## ZrTiNbAs [Cmcm]
r2SCAN results
net magnetization: 0.00 Bohr magnetons per atom

## Lu4N2Se3 [C2/m]
r²SCAN+rVV10 results
net magnetization: 0.00 Bohr magnetons per atom

## SbF4 [Cm]
r²SCAN+D4 results
net magnetization: 0.00 Bohr magnetons per atom

## zeta-Ta4C3 [R-3m]
r2SCAN results
net magnetization: 0.00 Bohr magnetons per atom

## RbZnAlP2 [Cccm]
r2SCAN results
net magnetization: 0.00 Bohr magnetons per atom

## SrSnN [P4/nmm]
PBEsol results
net magnetization: 0.00 Bohr magnetons per atom

## Pb2(SeO3)F2 [Cm]
r²SCAN+rVV10 results
net magnetization: 0.00 Bohr magnetons per atom

## ZrNb2 [P-3m1]
r2SCAN results
net magnetization: 0.00 Bohr magnetons per atom